First-principles data

Li2MoO4 in R-3 | r²SCANh | electronic permittivity: 2.72
Ba3Zr2S7 in P42/mnm | BEEF-vdW | energy of formation: -1.97 eV per atom